Q: What does DFT (r2SCAN) give for BaSr2Zn (P4mm)?
A: The states at the Fermi level is 0.70 per eV per atom.

Q: What does r²SCAN+rVV10 give for Ba1 Pt1 Sc1 (P4/nmm)?
A: The states at the Fermi level is 0.70 per eV per atom.

Task: estimate the DFT (r2SCAN) result for Ba1 Sr2 Zn2 (C2/c).
Answer: states at the Fermi level 0.64 per eV per atom

Q: What does DFT (r2SCAN) give for Ba1 La2 Pt1 (R3m)?
A: The states at the Fermi level is 0.80 per eV per atom.